Simulation summary

Crystal; Symmetry; System; Theory; Remark; Result
Au2ScMg; P63/mmc, No. 194; neutral magnesium vacancy defect, relative to the pure elements, supercell of 32 atoms; r2SCAN+SOC; doubtful: it includes the strain energy of another functional's geometry; E_f 1.89 eV
Zn7MgS4Se4; P3m1, No. 156; -; PET-OMat-S (machine-learned potential); -; "G_VRH 27.01 GPa; modulus of elasticity (Hill average) 70.49 GPa; single-crystal elastic constant C11 99.19 GPa; single-crystal elastic constant C12 45.16 GPa; single-crystal elastic constant C13 34.49 GPa; single-crystal elastic constant C33 114.8 GPa"
CuScSe2; C2/m, No. 12; (100) face, film thickness 12.5 Å; DFT (LDA); doubtful: it includes the strain energy of another functional's geometry; γ_surf 0.45 J m-2
IrCaNaH6; F-43m, No. 216; neutral hydrogen vacancy defect, supercell of 72 atoms; DFT-r2SCAN; -; "mean radial displacement of the defect's first coordination shell (positive outward) 0.003 angstrom; maximum host-atom displacement Δr_max 0.038 angstrom"
HfSc3C2Sb2; P3m1, No. 156; (11-20) face, film thickness 8.4 Å; DFT-HSE06; -; DOS near EF (about ±0.2 eV) 0.226 states/eV per atom
AgGaTe2; P-4m2; neutral Ga interstitial, 32-atom cell; DFT-PBEsol; -; calculated energy gap between occupied and unoccupied states 0.000 eV
MgCd6ZnSe8; P-42m; neutral Cd vacancy (site 2 of 3), 32-atom cell, from the pure elements; DFT-PBEsol; doubtful; E_f 3.40 eV
Cu2BaSi; Pmmn, No. 59; -; r2SCAN+D3(BJ)+SOC; -; DOS near EF (about ±0.4 eV) 0.376 states/eV per atom
Al2CuSe3I; Cm, No. 8; (010) face, film thickness 5.8 Å; DFT-PBEsol; -; calculated electronic band gap 0.19 eV
Al6Cd4O12Te; I-43m, No. 217; neutral aluminum antisite on the cadmium site, relative to the pure elements, supercell of 46 atoms; DFT-HSE06; doubtful: it includes the strain energy of another functional's geometry; E_f -0.79 eV
Mn2MgO4; Fddd, No. 70; substitutional titanium on the manganese site, sublattice concentration 1/8; DFT-r2SCAN; -; "a-axis length 8.117 angstrom; b-axis length 8.238 angstrom; c 9.128 angstrom; average nearest-neighbor distance at the 4-coordinate dopant site 1.962 angstrom; ΔV_atom/V_atom 0.428 %"
NbMo15; Pm-3m; neutral Mo vacancy (site 2 of 4), 32-atom cell, Mo-rich; PET-OMat-S (machine-learned potential); -; E_f 3.11 eV